Calculated properties

At the HSE06+SOC level, electrons in Ba2PdHfO6 in Fm-3m shows a S at carrier concentration 1e+18 cm⁻³ and T = 600 K of -735 μV/K, a S at carrier concentration 1e+19 cm⁻³ and T = 600 K of -537 μV/K, a S at carrier concentration 1e+20 cm⁻³ and T = 600 K of -339 μV/K and a S at carrier concentration 1e+21 cm⁻³ and T = 600 K of -150 μV/K.
At the r2SCAN+SOC level, holes in AgCuCdSnSe4 in I-4 (remark: The undoped crystal's own electrons and holes change the coefficient by 10 μV/K or more up to 10¹⁹ per cm³ at 300 K, up to 10²⁰ at 600 K and up to 10²⁰ at 900 K, and the second set's often at heavier doping and lower temperature too. Those values, of which some even have their sign reversed, hang on the gap, and on giving electrons and holes the same relaxation time. r2SCAN usually makes a gap too narrow. HSE06 gives these bands a gap of 0.56 eV) shows a S at carrier concentration 1e+18 cm⁻³ and T = 600 K of -56 μV/K, a S at carrier concentration 1e+19 cm⁻³ and T = 600 K of 36 μV/K, a S at carrier concentration 1e+20 cm⁻³ and T = 600 K of 245 μV/K and a S at carrier concentration 1e+21 cm⁻³ and T = 600 K of 124 μV/K.
According to HSE06+SOC, electrons in Ba3Ta2S8 in P2/m has a S at carrier concentration 1e+18 cm⁻³ and T = 600 K of -500 μV/K, a S at carrier concentration 1e+19 cm⁻³ and T = 600 K of -304 μV/K, a S at carrier concentration 1e+20 cm⁻³ and T = 600 K of -130 μV/K and a S at carrier concentration 1e+21 cm⁻³ and T = 600 K of -15 μV/K.
At the r2SCAN+SOC level, electrons in WAl5 in P6_322 (remark: The undoped crystal's own electrons and holes change the coefficient by 10 μV/K or more up to 10²¹ per cm³ at 300 K, up to 10²¹ at 600 K and up to 10²¹ at 900 K, and the second set's often at heavier doping and lower temperature too. Those values hang on the overlap, and on giving electrons and holes the same relaxation time. HSE06 gives these bands no gap) shows a S at carrier concentration 1e+18 cm⁻³ and T = 600 K of -3 μV/K, a S at carrier concentration 1e+19 cm⁻³ and T = 600 K of -3 μV/K, a S at carrier concentration 1e+20 cm⁻³ and T = 600 K of -3 μV/K and a S at carrier concentration 1e+21 cm⁻³ and T = 600 K of -3 μV/K.